DFT results

## amorphous Ge0.09Se0.67S0.24
r2SCAN+rVV10 results
remark: a learned potential made the glass
specific heat capacity in the harmonic approximation at 500 K: 0.362 J g⁻¹ K⁻¹
specific heat capacity in the harmonic approximation at 600 K: 0.365 J g⁻¹ K⁻¹

## amorphous Si90Al10 oxynitride with 20% N
r2SCAN+rVV10 results
remark: a learned potential made the glass
specific heat capacity in the harmonic approximation at 100 K: 0.229 J g⁻¹ K⁻¹
specific heat capacity in the harmonic approximation at 150 K: 0.383 J g⁻¹ K⁻¹
specific heat capacity in the harmonic approximation at 200 K: 0.517 J g⁻¹ K⁻¹
specific heat capacity in the harmonic approximation at 250 K: 0.631 J g⁻¹ K⁻¹
specific heat capacity in the harmonic approximation at room temperature: 0.727 J g⁻¹ K⁻¹
specific heat capacity in the harmonic approximation at 400 K: 0.873 J g⁻¹ K⁻¹

## amorphous Ge0.05As0.21Te0.74
r2SCAN+rVV10 results
remark: a learned potential made the glass
specific heat capacity in the harmonic approximation at 100 K: 0.178 J g⁻¹ K⁻¹
specific heat capacity in the harmonic approximation at 150 K: 0.198 J g⁻¹ K⁻¹
specific heat capacity in the harmonic approximation at 200 K: 0.206 J g⁻¹ K⁻¹
specific heat capacity in the harmonic approximation at 250 K: 0.211 J g⁻¹ K⁻¹
specific heat capacity in the harmonic approximation at room temperature: 0.213 J g⁻¹ K⁻¹
specific heat capacity in the harmonic approximation at 400 K: 0.216 J g⁻¹ K⁻¹

## amorphous Ti59Al18Zr18Si5 oxide
r2SCAN+rVV10 results
remark: a learned potential made the glass
specific heat capacity in the harmonic approximation at 500 K: 0.772 J g⁻¹ K⁻¹
specific heat capacity in the harmonic approximation at 600 K: 0.804 J g⁻¹ K⁻¹

## amorphous B0.51C0.14N0.35 (2.341 g/cm3)
r2SCAN+rVV10 results
remark: a learned potential made the glass
specific heat capacity in the harmonic approximation at 500 K: 1.38 J g⁻¹ K⁻¹
specific heat capacity in the harmonic approximation at 600 K: 1.53 J g⁻¹ K⁻¹

## amorphous Ge0.35Sb0.26Se0.39
r2SCAN+rVV10 results
remark: a learned potential made the glass
specific heat capacity in the harmonic approximation at 500 K: 0.279 J g⁻¹ K⁻¹
specific heat capacity in the harmonic approximation at 600 K: 0.281 J g⁻¹ K⁻¹

## amorphous Si0.52Al0.28P0.2O1.96
r2SCAN+rVV10 results
remark: a learned potential made the glass
specific heat capacity in the harmonic approximation at 500 K: 0.972 J g⁻¹ K⁻¹
specific heat capacity in the harmonic approximation at 600 K: 1.04 J g⁻¹ K⁻¹

## amorphous Si60B26Al14 oxide
r2SCAN+rVV10 results
remark: a learned potential made the glass
specific heat capacity in the harmonic approximation at 500 K: 1.02 J g⁻¹ K⁻¹
specific heat capacity in the harmonic approximation at 600 K: 1.10 J g⁻¹ K⁻¹

## amorphous Zn0.38Sn0.37In0.25O1.5
r2SCAN+rVV10 results
remark: a learned potential made the glass
specific heat capacity in the harmonic approximation at 500 K: 0.464 J g⁻¹ K⁻¹
specific heat capacity in the harmonic approximation at 600 K: 0.478 J g⁻¹ K⁻¹

## amorphous Ta0.51Al0.31Nb0.18O2.19
r2SCAN+rVV10 results
remark: a learned potential made the glass
specific heat capacity in the harmonic approximation at 500 K: 0.451 J g⁻¹ K⁻¹
specific heat capacity in the harmonic approximation at 600 K: 0.470 J g⁻¹ K⁻¹

## amorphous Si0.21As0.46Se0.33
r2SCAN+rVV10 results
remark: a learned potential made the glass
specific heat capacity in the harmonic approximation at 100 K: 0.222 J g⁻¹ K⁻¹
specific heat capacity in the harmonic approximation at 150 K: 0.278 J g⁻¹ K⁻¹
specific heat capacity in the harmonic approximation at 200 K: 0.311 J g⁻¹ K⁻¹
specific heat capacity in the harmonic approximation at 250 K: 0.330 J g⁻¹ K⁻¹
specific heat capacity in the harmonic approximation at room temperature: 0.342 J g⁻¹ K⁻¹
specific heat capacity in the harmonic approximation at 400 K: 0.356 J g⁻¹ K⁻¹

## amorphous Si0.5B0.41Zr0.09O1.795
r2SCAN+rVV10 results
remark: a learned potential made the glass
specific heat capacity in the harmonic approximation at 100 K: 0.278 J g⁻¹ K⁻¹
specific heat capacity in the harmonic approximation at 150 K: 0.415 J g⁻¹ K⁻¹
specific heat capacity in the harmonic approximation at 200 K: 0.534 J g⁻¹ K⁻¹
specific heat capacity in the harmonic approximation at 250 K: 0.635 J g⁻¹ K⁻¹
specific heat capacity in the harmonic approximation at room temperature: 0.722 J g⁻¹ K⁻¹
specific heat capacity in the harmonic approximation at 400 K: 0.859 J g⁻¹ K⁻¹